Within r²SCAN+rVV10, the removal of one surface atom as GeF(g) on Ge(100) slab with F surface coverage of 9.4 atoms per square nanometre, built from the bare p(2×2) surface with buckled dimers (surface area of 1.28 nm² per cell) (remark: not checked against measurements; a rebuilt layer, which a real surface needn't reach; an upper bound) is found to have a lowest removal energy found among the sites, with any ligands supplied by the surface of 4.24 eV.

Within r²SCAN, tetragonal (P42/nmc) HfO2 with Zr on 75% of the cation sites, the dopants occupying adjacent cation planes in turn, normal to the b axis of the polar phase (relaxed lattice, Zr24Hf8O64 simulation cell) (remark: the same calculation in r2SCAN+rVV10 missed its lab check) is found to have an average clamped static dielectric constant of 65.8, a smallest principal static relative permittivity, strain-clamped of 17.8, an ε_2^S (static, ε_1^S ≤ ε_2^S ≤ ε_3^S, principal values) of 87.4 and a largest eigenvalue of the static dielectric tensor at fixed strain of 92.0.

Within ωB97X-D3(BJ), the reactant complex of the gas-phase reaction Hf(CH3O)3Cp + SiF(OH)(OSiH3)2 → Hf(OSiF(OSiH3)2)(CH3O)2Cp + CH3OH (singlet; second reactant: a molecular model of a silanol beside a fluoride; surface modeled: silica) is found to have a separation of the hydrogen and oxygen atoms between which the reaction forms a bond of 1.79 Å and a H–O Mayer BO (bond made in the reaction) of 0.07.

An In atom (neighbours O at 2.02, 2.07, 2.10 and 2.56 Å; nearest metal Zn at 2.97 Å; 1.99 Å from the defect) with the most spin in its sphere at an O vacancy (charge +1; the missing O was bonded to 3 In and 1 Zn; nearest metals Zn at 1.9 Å, In at 2.0 Å, In at 2.4 Å, In at 2.7 Å and Zn at 3.5 Å) in a-In–Ga–Zn–O with cation ratio In:Ga:Zn = 2:1:1 was studied in HSE06 on r²SCAN geometries (remark: not checked against measurements; a learned potential made the glass; this method's Ga and In couplings were 30 to 70% too small in two measured radicals; the isotropic part lacks core polarization; this form is never the stable one in HSE06), where its isotropic hyperfine parameter a for In-115 equals 2265 MHz, its A_min(¹¹⁵In) (hyperfine principal value of smallest magnitude) equals 2178 MHz, its ¹¹⁵In hyperfine interaction along the principal axis of second-strongest coupling equals 2179 MHz and its ¹¹⁵In HFCC (largest-magnitude principal component) equals 2438 MHz.